Calculated properties

HSE06 gives HfW2Si6 (C222, #21) a formation energy per atom of -0.4 eV/atom.
HSE06 gives Cs2SiCl4Br2 (I4/mmm, #139) a formation energy per atom of -1.6 eV/atom.
HSE06 predicts that Cu2HgSnSeS2Te (Cm, #8) has a formation energy per atom of -0.3 eV/atom.
r2SCAN+D3(BJ) gives SiMoO5 (C2/c, #15) a formation energy per atom of -2.4 eV/atom.